| crystal | space group | functional | result |
|---|---|---|---|
| orthorhombic Eu4AgAs | Cmmm | HSE06+D3(BJ) | computed E_gap 0.00 eV |
| monoclinic TaPt5 | P2/m | r²SCAN | near-Fermi-level density of states (DOS, window half-width ≈ 0.4 eV) 0.681 states/eV per atom |
| cubic Cd3HgSe4 | Pm-3m | mBEEF | computed E_gap 0.00 eV |
| trigonal Ge2S3Te | P3m1 | rVV10 | near-Fermi-level density of states (DOS, window half-width ≈ 0.2 eV) 0.387 states/eV per atom |